Ca2Pd4AlGe3 (P-4m2), neutral Pd interstitial, 30-atom cell, from the pure elements
functional: PET-OMat-S (machine-learned potential)
defect formation energy: 0.66 eV

HfTiSi(10-10) (P-62m), film 18.0 angstroms in thickness
functional: GGA-PBEsol
specific surface energy: 2.62 J/m2

FePt2Ga (I4/mmm), (100) surface, 5.8 Å film
functional: SCAN+rVV10
magnetic moment: 0.84 μ_B/atom

MgRh2Si (P4/mmm), mercury substitutional on magnesium, 1-in-8 replacement
functional: DFT-LDA
near-Fermi-level density of states (DOS, window half-width ≈ 0.4 eV): 0.309 states/eV per atom

TaNi5 (C2/m), (100) surface, 3.8 Å film
functional: PET-OMat-S (machine-learned potential)
specific surface energy: 2.39 J/m2

CsRb3Br4F4 (Amm2)
functional: GGA-PBEsol
mean atomic volume: 27.3 Å³/atom

Mg3Sc4Se8 (C2/m)
functional: GGA-PBEsol
near-Fermi-level density of states (DOS, window half-width ≈ 0.4 eV): 0.316 states/eV per atom

Ga3Al2PAs4(010) (Cm), film 8.0 angstroms in thickness
functional: HSE
calculated band gap: 1.77 eV

WSe3 (Cmcm)
functional: r²SCAN+rVV10
crystal density: 7.118 g/cc
average nearest-neighbour interatomic distance: 2.382 angstrom
lattice constant a: 4.815 angstrom
c lattice constant: 4.899 angstrom
average distance from W to its 5 nearest neighbors: 2.462 angstrom

PbGeTeO6 (P312), (11-20) surface, 10.2 Å film
functional: r²SCAN+rVV10
specific surface energy: 1.18 J/m2

Mn5Si3-type Zr5Si3, bismuth substitutional on zirconium (8-fold site), 1-in-20 replacement
functional: r²SCAN+SOC
ΔE_sub: 3.54 eV

FePd2Ni5(100) (I4/mmm), film 9.1 angstroms in thickness
functional: GGA-PBEsol
specific surface energy: 2.32 J/m2